At the r2SCAN molecular dynamics level, the recoil ejection of GaF2 from the surface of rearranged form of amorphous InGaZnO4 with OH, then modified (added HF: 6.9 per nm²) (kick along the outward normal to the group GaF2 as a whole, which has 2 Ga-O bonds to the surface and whose Ga lies 1.08 Å below the highest atom, 1.16 nm² cell at 0 K) (remark: not checked against measurements; a learned potential made the glass) shows an est. post-escape outward K.E. of GaF2 (recoil energy 11.92 eV) of 0.68 eV and an est. post-escape outward K.E. of GaF2 (recoil energy 12.58 eV) of 1.58 eV.